[HSE06] Pt2Mg3In (Pn-3m): E_f = -0.7 eV atom⁻¹
[optB88-vdW] Ge1 Pd5 Sn1 (P4/mmm): E_f = -0.5 eV atom⁻¹